DFT results

Crystal & Symmetry & Functional & Remark & Energy of formation [eV/atom] \\
\hline
TaAlB4 & P6/mmm & rev-vdW-DF2 & doubtful: it includes the strain energy of another functional's geometry & -0.38 \\